Computed values

Mo_Sc at the Σ5 (310)[001] STGB in L1₂ Al$_{3}$Sc, X_Sc substitutional at the GB, distance to GB plane 3.7 Å, one X atom per 1.06 nm² / r²SCAN (remark: not checked against measurements) / segregation energy E$_{seg}$ (zero: solute substituting in bulk Al$_{3}$Sc, negative: bound): -0.73 eV